- gaseous ZrF4(SMe2)⁺, doublet, in loosely held pieces, cation of: (dimethyl sulfide)tetrafluorozirconium: ωB97X-D3(BJ) shortest zirconium–fluorine distance 1.885 Å, zirconium–sulfur distance 4.620 Å